r²SCAN+D3(BJ) predicts that AgH4WNSe4 [I-4] has an energy at which optical absorption first reaches 10 per micrometre of 1.733 eV, a spectral reflectance at 589 nm of 30.83 %, an index of refraction n for 589 nm light of 2.836, an imaginary refractive index (589 nm) of 1.298, an index of refraction n for 193 nm light of 1.848 and an imaginary refractive index (193 nm) of 1.252.
r²SCAN predicts that orthorhombic lead metaniobate [Pmma] has an energy at which optical absorption first reaches 10 per micrometre of 3.256 eV, a spectral reflectance at 589 nm of 19.98 %, an index of refraction n for 589 nm light of 2.616, an imaginary refractive index (589 nm) of 0.000, an index of refraction n for 193 nm light of 1.496 and an imaginary refractive index (193 nm) of 1.415. Experimentally, PbNb2O6 (phase not stated) has a refractive index of 2.43 (at 671 nm, middle principal value).
PBEsol predicts that monoclinic Sc2AlNbO7 [Cm] has an energy at which optical absorption first reaches 10 per micrometre of 4.418 eV, a spectral reflectance at 589 nm of 13.38 %, an index of refraction n for 589 nm light of 2.153, an imaginary refractive index (589 nm) of 0.000, an index of refraction n for 193 nm light of 2.322 and an imaginary refractive index (193 nm) of 1.118.
rev-vdW-DF2 gives trigonal AlAsSiS [P3m1] ((0001) biaxial strain, ε = +0.5%) an energy at which optical absorption first reaches 10 per micrometre of 2.358 eV, a spectral reflectance at 589 nm of 32.66 %, an index of refraction n for 589 nm light of 3.650, an imaginary refractive index (589 nm) of 0.249, an index of refraction n for 193 nm light of 1.550 and an imaginary refractive index (193 nm) of 2.950.
PBEsol0 predicts that YInCl6 [C2/c] has an energy at which optical absorption first reaches 10 per micrometre of 6.125 eV, a spectral reflectance at 589 nm of 7.518 %, an index of refraction n for 589 nm light of 1.756, an imaginary refractive index (589 nm) of 0.000, an index of refraction n for 193 nm light of 2.190 and an imaginary refractive index (193 nm) of 0.259.
HSE06+D3(BJ) predicts that downeyite (selenium dioxide) has an energy at which optical absorption first reaches 10 per micrometre of 5.447 eV, a spectral reflectance at 589 nm of 11.32 %, an index of refraction n for 589 nm light of 2.014, an imaginary refractive index (589 nm) of 0.000, an index of refraction n for 193 nm light of 2.789 and an imaginary refractive index (193 nm) of 1.145. When it is measured, the refractive index is 1.76 (at 589 nm).
r²SCAN predicts that tetragonal SrCu2GeS4 [I-42m] has an energy at which optical absorption first reaches 10 per micrometre of 2.260 eV, a spectral reflectance at 589 nm of 28.61 %, an index of refraction n for 589 nm light of 3.289, an imaginary refractive index (589 nm) of 0.179, an index of refraction n for 193 nm light of 2.304 and an imaginary refractive index (193 nm) of 1.437.
r²SCAN gives monoclinic ordered Zn2Si0.5Ge0.5O4 [C2/m] an energy at which optical absorption first reaches 10 per micrometre of 4.455 eV, a spectral reflectance at 589 nm of 10.59 %, an index of refraction n for 589 nm light of 1.965, an imaginary refractive index (589 nm) of 0.000, an index of refraction n for 193 nm light of 2.154 and an imaginary refractive index (193 nm) of 0.321.
HSE06 predicts that tetragonal KBaHgSb [P42/mmc] has an energy at which optical absorption first reaches 10 per micrometre of 1.382 eV, a spectral reflectance at 589 nm of 46.99 %, an index of refraction n for 589 nm light of 3.711, an index of refraction n for 193 nm light of 1.324 and an imaginary refractive index (193 nm) of 1.338.
HSE06 predicts that orthorhombic CuHg2AlTe4 [Pmn21] (uniaxial [100] strain of -3%, laterally clamped) has an energy at which optical absorption first reaches 10 per micrometre of 2.288 eV, a spectral reflectance at 589 nm of 31.37 %, an index of refraction n for 589 nm light of 3.509, an imaginary refractive index (589 nm) of 0.348, an index of refraction n for 193 nm light of 1.875 and an imaginary refractive index (193 nm) of 2.315.
SCAN predicts that cotunnite hafnium oxide [Pnma] has an energy at which optical absorption first reaches 10 per micrometre of 5.626 eV, a spectral reflectance at 589 nm of 16.17 %, an index of refraction n for 589 nm light of 2.345, an imaginary refractive index (589 nm) of 0.000, an index of refraction n for 193 nm light of 3.303 and an imaginary refractive index (193 nm) of 0.621. In the lab, HfO2 (phase not stated) shows a refractive index of 1.95 (infrared).
MS1 gives orthorhombic nitrogen [C2221] (at 0.5 GPa) an energy at which optical absorption first reaches 10 per micrometre of 8.767 eV, a spectral reflectance at 589 nm of 2.893 %, an index of refraction n for 589 nm light of 1.410, an imaginary refractive index (589 nm) of 0.000, an index of refraction n for 193 nm light of 1.545 and an imaginary refractive index (193 nm) of 0.000. Experimentally, N2 (solid) at ambient pressure has a refractive index of 1.22 (4 K).
ωB97X predicts that HI3 [P21/m] has an energy at which optical absorption first reaches 10 per micrometre of 5.973 eV, a spectral reflectance at 589 nm of 9.516 %, an index of refraction n for 589 nm light of 1.892, an imaginary refractive index (589 nm) of 0.000, an index of refraction n for 193 nm light of 2.269 and an imaginary refractive index (193 nm) of 0.111.
PBEsol gives tetragonal BaLaFeTiO6 [I-4] (remark: not the ground state) an energy at which optical absorption first reaches 10 per micrometre of 1.959 eV, a spectral reflectance at 589 nm of 28.33 %, an index of refraction n for 589 nm light of 3.120, an imaginary refractive index (589 nm) of 0.662, an index of refraction n for 193 nm light of 2.076 and an imaginary refractive index (193 nm) of 0.907.
PBEsol predicts that tetragonal ordered MgSn0.5Si0.5N2 [I-42m] (+0.5% uniaxial deformation along [001]) has an energy at which optical absorption first reaches 10 per micrometre of 3.348 eV, a spectral reflectance at 589 nm of 19.80 %, an index of refraction n for 589 nm light of 2.597, an imaginary refractive index (589 nm) of 0.120, an index of refraction n for 193 nm light of 2.451 and an imaginary refractive index (193 nm) of 1.172.
SCAN+rVV10 predicts that rhombohedral In6PAs5 [R3] has an energy at which optical absorption first reaches 10 per micrometre of 1.932 eV, a spectral reflectance at 589 nm of 35.75 %, an index of refraction n for 589 nm light of 3.815, an imaginary refractive index (589 nm) of 0.752, an index of refraction n for 193 nm light of 1.197 and an imaginary refractive index (193 nm) of 2.383.